DFT results

Q: What does rev-vdW-DF2 give for the conversion of adsorbed TaF5 and adsorbed SiI3 into adsorbed TaF4 and adsorbed SiFI3 on Si-terminated TaSi2(10-12) (remark: this method missed its lab check; further bonds break past the saddle)?
A: The activation energy Ea (reference: reactants adsorbed separately) is 0.73 eV.

Q: What does r²SCAN+rVV10//rev-vdW-DF2 give for the formation of CH3CH(CH3)CH3* and TiI3* from Ti(CH3CH(CH2)CH3)I3* and H* on the Al termination of Al3Ti(110) (remark: the same calculation in rev-vdW-DF2 missed its lab check; may include the slab's own magnetism; the path may rise further; only an estimate, as no saddle converged)?
A: The activation energy Ea (reference: reactants adsorbed separately) is 0.84 eV.

Q: What does optB88-vdW//rev-vdW-DF2 give for IrCl(CO)3* + O* -> IrCl(CO)2* + CO2* on Ir (111) (remark: the same calculation in rev-vdW-DF2 missed its lab check; the saddle is only one stage's, and another may be higher; DFT didn't follow the whole path)?
A: The activation energy Ea (reference: reactants adsorbed separately) is 1.19 eV.

Q: What does optB88-vdW//rev-vdW-DF2 give for the reaction CHCHCHCHCH* + O* → CHCHCHCHC* + OH* on W(110) (remark: the same calculation in rev-vdW-DF2 missed its lab check)?
A: The activation energy Ea (reference: reactants adsorbed separately) is 1.24 eV.

Task: estimate the optB88-vdW//rev-vdW-DF2 result for H transfer from adsorbed H2O to adsorbed acac, giving Hacac* + OH*, on Ni(111) (Hacac: acetylacetone (enol), acac: acetylacetonate) (remark: the same calculation in rev-vdW-DF2 missed its lab check).
Answer: activation energy Ea (reference: reactants adsorbed separately) 0.22 eV

Task: estimate the RPBE//rev-vdW-DF2 result for the Langmuir–Hinshelwood step Br* + Si2H6* → SiH3SiH2* + HBr* over silicon-terminated C49-TiSi2(021) (a < c < b cell) (remark: probably too high; only an estimate, as no saddle converged).
Answer: activation energy Ea (reference: reactants adsorbed separately) 0.57 eV

Q: What does RPBE//rev-vdW-DF2 give for CH2CHCHCH2O* + O* -> CH2CHCCH2O* + OH* on Ru (10-15)?
A: The activation energy Ea (reference: reactants adsorbed separately) is 2.43 eV.

Task: estimate the optB88-vdW//rev-vdW-DF2 result for the reaction cyclo[CCHCHCH(O)CHCH]* + O* → cyclo[CCCHCH(O)CHCH]* + OH* on Mo(110) (remark: the same calculation in rev-vdW-DF2 missed its lab check).
Answer: activation energy Ea (reference: reactants adsorbed separately) 1.47 eV